DFT results

With DD-r²SCANH, we obtain for tetragonal lutetium indium nitride LuInN<sub>2</sub> (space group I4<sub>1</sub>/amd) a calculated band gap of 2.19 eV.
With HSE, we obtain for trigonal potassium tantalum bismuth oxide K<sub>3</sub>Ta<sub>2</sub>BiO<sub>9</sub> (space group P-3m1) a calculated band gap of 3.15 eV.
Calculations on rhombohedral scandium zirconium nitride Sc<sub>2</sub>ZrN<sub>2</sub> (space group R-3m) with HSE yield a calculated band gap of 0.00 eV.
Calculations on Sr2CuZn (space group R3m) with HSE yield a calculated band gap of 0.00 eV.
Calculations on InSbSSe2 (space group P3m1) (+3% shear strain between [11-20] and [1-100]) with HSE06+D3(BJ) yield a calculated band gap of 0.71 eV.
Calculations on trigonal Hg-Bi compound HgBi<sub>2</sub> (space group P-3m1) with HSE yield a calculated band gap of 0.00 eV.
With AM05, we obtain for orthorhombic zirconium titanium niobium nitride ZrTiNb<sub>2</sub>N<sub>4</sub> (space group Pmmm) (at the lattice parameters of ZrTiV<sub>2</sub>N<sub>4</sub>) a calculated band gap of 0.00 eV.
Calculations on Pt2ZrTiS4Se4 (space group C2/m) (on the lattice of Hf2ZrTiS4Se4) with HISS yield a calculated band gap of 1.29 eV.